Computed values

At the GGA-PBE level, a MoOS(100) slab (space group Cmmm) (13.8 Å film) shows a density of states within about 0.2 eV of the Fermi level of 0.593 states/eV per atom.

According to GGA-PBE, a CsCl-type YCu(110) slab (9.8 Å film) has a surface energy of 1.05 J/m².